Calculated properties

When IrPt3Si4 [Pm] is calculated with PBE, the shortest bond length from Ir to its first coordination sphere is 2.416 Å and the d_max from Ir to its first coordination shell is 2.963 Å.
We ran PBEsol on Na4RuIrO6 [C2] and found that its shortest bond length from Ir to its first coordination sphere is 2.042 Å and its d_max from Ir to its first coordination shell is 2.052 Å.